Simulation summary

According to LAK on r2SCAN geometries, an In atom (neighbours O at 2.01, 2.12, 2.34, 2.46 and 2.57 Å; H at 1.73 Å; nearest metal Zn at 3.09 Å; 1.73 Å from the defect) at interstitial H (charge -1; as H on metal; nearest metals In at 1.7 Å, Zn at 1.8 Å, In at 2.1 Å, In at 3.3 Å and In at 3.4 Å) in a-InZnO (In:Zn = 2:1) (remark: such values missed their lab check, which had only other elements; a learned potential made the glass; usually not the lowest form at this charge) has a ¹¹⁵In quadrupole coupling C_Q (eQV_zz/h) of -398 MHz and an electric-field-gradient (EFG) asymmetry η of 0.84.